Computed values

* Al5H9 in I4mm: rev-vdW-DF2 onset of strong absorption (10 per μm) 2.934 eV, reflectance at 589 nm 16.28 %, refractive index at 589 nm 2.353, extinction coefficient at 589 nm 0.000, refractive index at 193 nm 1.426, extinction coefficient at 193 nm 1.174
* In4GaB2P7 in Imm2, +3% biaxial strain in the (010) plane, other dimensions held: r²SCAN onset of strong absorption (10 per μm) 2.158 eV, reflectance at 589 nm 35.98 %, refractive index at 589 nm 3.951, extinction coefficient at 589 nm 0.417, refractive index at 193 nm 1.410, extinction coefficient at 193 nm 2.620
* SrCaAs4O8 in Cm: mBJ onset of strong absorption (10 per μm) 4.810 eV, reflectance at 589 nm 9.312 %, refractive index at 589 nm 1.878, extinction coefficient at 589 nm 0.000, refractive index at 193 nm 2.235, extinction coefficient at 193 nm 0.407
* BaSrO4 in C2/m: r²SCAN onset of strong absorption (10 per μm) 4.735 eV, reflectance at 589 nm 9.485 %, refractive index at 589 nm 1.890, extinction coefficient at 589 nm 0.000, refractive index at 193 nm 2.119, extinction coefficient at 193 nm 0.242
* Cs2PdHgBr6 in I4/mmm: TASK onset of strong absorption (10 per μm) 2.738 eV, reflectance at 589 nm 12.97 %, refractive index at 589 nm 2.015, extinction coefficient at 589 nm 0.414, refractive index at 193 nm 1.796, extinction coefficient at 193 nm 0.387
* CsSbN2 in Fd-3m: mBJ onset of strong absorption (10 per μm) 2.812 eV, reflectance at 589 nm 16.27 %, refractive index at 589 nm 2.333, extinction coefficient at 589 nm 0.191, refractive index at 193 nm 2.122, extinction coefficient at 193 nm 0.621
* CaZrNb2O8 in I-4m2: PBEsol onset of strong absorption (10 per μm) 4.238 eV, reflectance at 589 nm 15.62 %, refractive index at 589 nm 2.307, extinction coefficient at 589 nm 0.000, refractive index at 193 nm 2.424, extinction coefficient at 193 nm 1.384
* ordered AlSb0.5P0.5 in I-42d: TASK onset of strong absorption (10 per μm) 3.424 eV, reflectance at 589 nm 23.71 %, refractive index at 589 nm 2.898, extinction coefficient at 589 nm 0.028, refractive index at 193 nm 1.727, extinction coefficient at 193 nm 2.824
* InAl3As3P in Amm2, +1.5% shear strain between [100] and [001]: PBE0 onset of strong absorption (10 per μm) 3.730 eV, reflectance at 589 nm 24.03 %, refractive index at 589 nm 2.923, extinction coefficient at 589 nm 0.000, refractive index at 193 nm 2.135, extinction coefficient at 193 nm 3.000
* cubic antiperovskite Ca3GeO in Pm-3m: HSE12s onset of strong absorption (10 per μm) 1.203 eV, reflectance at 589 nm 33.84 %, refractive index at 589 nm 3.317, extinction coefficient at 589 nm 1.191, refractive index at 193 nm 1.162, extinction coefficient at 193 nm 1.473
* Bi6O8S in R-3: evGW0@r2SCAN onset of strong absorption (10 per μm) 3.522 eV, reflectance at 589 nm 19.90 %, refractive index at 589 nm 2.611, extinction coefficient at 589 nm 0.000, refractive index at 193 nm 2.114, extinction coefficient at 193 nm 1.666
* RbMgBiCl6 in P312: r²SCAN onset of strong absorption (10 per μm) 4.530 eV, reflectance at 589 nm 8.990 %, refractive index at 589 nm 1.856, extinction coefficient at 589 nm 0.000, refractive index at 193 nm 1.259, extinction coefficient at 193 nm 1.229
* Mg4ZnHgAs4 in P3m1, -4.5% uniaxial strain along [0001]: WC onset of strong absorption (10 per μm) 1.320 eV, reflectance at 589 nm 44.05 %, refractive index at 589 nm 4.495, extinction coefficient at 589 nm 1.393, refractive index at 193 nm 0.885, extinction coefficient at 193 nm 2.412
* Cd4ZnO5 in R3m, at 2 GPa: HSE06 (remark: doubtful: the result may have an error that comes from the set-up or the analysis) onset of strong absorption (10 per μm) 1.514 eV
* Lu2ScAuO6 in P-1, on the lattice of Lu2ScCuO6: HSE06 onset of strong absorption (10 per μm) 4.322 eV, reflectance at 589 nm 13.94 %, refractive index at 589 nm 2.192, extinction coefficient at 589 nm 0.000, refractive index at 193 nm 2.400, extinction coefficient at 193 nm 0.373
* Ba5Bi2OSe in P4/mmm: MS-B86bl onset of strong absorption (10 per μm) 1.576 eV, reflectance at 589 nm 32.90 %, refractive index at 589 nm 3.233, extinction coefficient at 589 nm 1.164, refractive index at 193 nm 1.093, extinction coefficient at 193 nm 1.560
* BaFeSbO6 in P312, on the lattice of BaRuSbO6: HSE06 onset of strong absorption (10 per μm) 3.169 eV, reflectance at 589 nm 16.42 %, refractive index at 589 nm 2.362, extinction coefficient at 589 nm 0.000, refractive index at 193 nm 1.555, extinction coefficient at 193 nm 0.647
* InGaAl4As4P2 in Cm, on the lattice of InGaAl4Sb4P2: r²SCAN onset of strong absorption (10 per μm) 2.186 eV, reflectance at 589 nm 34.48 %, refractive index at 589 nm 3.802, extinction coefficient at 589 nm 0.390, refractive index at 193 nm 1.146, extinction coefficient at 193 nm 2.409
* BSe in Fmm2: HSEsol onset of strong absorption (10 per μm) 4.184 eV, reflectance at 589 nm 20.29 %, refractive index at 589 nm 2.639, extinction coefficient at 589 nm 0.000, refractive index at 193 nm 4.274, extinction coefficient at 193 nm 2.384
* LiSeAsS in Cm, -1% biaxial strain in the (100) plane: PBEsol onset of strong absorption (10 per μm) 0.544 eV, reflectance at 589 nm 50.15 %, refractive index at 589 nm 2.660, extinction coefficient at 589 nm 2.819, refractive index at 193 nm 2.066, extinction coefficient at 193 nm 1.829
* Lu2InGa2N5 in I4mm: PBEsol onset of strong absorption (10 per μm) 2.469 eV, reflectance at 589 nm 29.61 %, refractive index at 589 nm 3.343, extinction coefficient at 589 nm 0.368, refractive index at 193 nm 2.192, extinction coefficient at 193 nm 1.746
* chalcopyrite-type CuPN2, -2.4% uniaxial strain along [001]: r²SCAN onset of strong absorption (10 per μm) 3.534 eV, reflectance at 589 nm 18.93 %, refractive index at 589 nm 2.540, extinction coefficient at 589 nm 0.000, refractive index at 193 nm 2.191, extinction coefficient at 193 nm 0.980
* Li2BaSiO4 in I-42m, -2% biaxial strain in the (100) plane: HSE06 onset of strong absorption (10 per μm) 7.697 eV, reflectance at 589 nm 6.867 %, refractive index at 589 nm 1.710, extinction coefficient at 589 nm 0.000, refractive index at 193 nm 1.941, extinction coefficient at 193 nm 0.000
* SbGaO2Se in P4mm, +1.5% biaxial strain in the (001) plane: PBEsol onset of strong absorption (10 per μm) 2.220 eV, reflectance at 589 nm 34.62 %, refractive index at 589 nm 3.822, extinction coefficient at 589 nm 0.366, refractive index at 193 nm 1.512, extinction coefficient at 193 nm 1.964
* Pb4GeS5 in I4, -0.8% biaxial strain in the (001) plane: PBEsol onset of strong absorption (10 per μm) 1.253 eV, reflectance at 589 nm 49.83 %, refractive index at 589 nm 5.107, extinction coefficient at 589 nm 1.850, refractive index at 193 nm 1.047, extinction coefficient at 193 nm 1.784
* AgYS2O8 in C2/m, on the lattice of AgInS2O8: HSE06 onset of strong absorption (10 per μm) 8.173 eV, reflectance at 589 nm 5.805 %, refractive index at 589 nm 1.635, extinction coefficient at 589 nm 0.000, refractive index at 193 nm 1.832, extinction coefficient at 193 nm 0.024
* CaWO4 in I41/a: Hartree-Fock onset of strong absorption (10 per μm) 14.24 eV, reflectance at 589 nm 5.697 %, refractive index at 589 nm 1.627, extinction coefficient at 589 nm 0.000, refractive index at 193 nm 1.684, extinction coefficient at 193 nm 0.000; vs experiment: refractive index 1.918 (scheelite, at 589 nm)
* Ca2YSbO6 in Fm-3m: DD-RSH-CAM onset of strong absorption (10 per μm) 7.554 eV, reflectance at 589 nm 8.070 %, refractive index at 589 nm 1.794, extinction coefficient at 589 nm 0.000, refractive index at 193 nm 2.111, extinction coefficient at 193 nm 0.000
* CsRbK2Sr4Bi4 in I4mm, +1.6% biaxial strain in the (001) plane: r²SCAN onset of strong absorption (10 per μm) 2.010 eV, reflectance at 589 nm 29.73 %, refractive index at 589 nm 3.290, extinction coefficient at 589 nm 0.568, refractive index at 193 nm 0.891, extinction coefficient at 193 nm 1.177
* MgGa2SnN4 in Amm2: r²SCAN onset of strong absorption (10 per μm) 2.911 eV, reflectance at 589 nm 18.85 %, refractive index at 589 nm 2.510, extinction coefficient at 589 nm 0.226, refractive index at 193 nm 2.634, extinction coefficient at 193 nm 1.213
* BeCd3TeS3 in Amm2: r²SCAN onset of strong absorption (10 per μm) 3.214 eV, reflectance at 589 nm 20.60 %, refractive index at 589 nm 2.656, extinction coefficient at 589 nm 0.121, refractive index at 193 nm 2.123, extinction coefficient at 193 nm 1.885
* Sr2CuSb2O8 in C2/m, on the lattice of Sr2CuP2O8: PBEsol0 onset of strong absorption (10 per μm) 5.874 eV, reflectance at 589 nm 7.835 %, refractive index at 589 nm 1.778, extinction coefficient at 589 nm 0.000, refractive index at 193 nm 2.209, extinction coefficient at 193 nm 0.293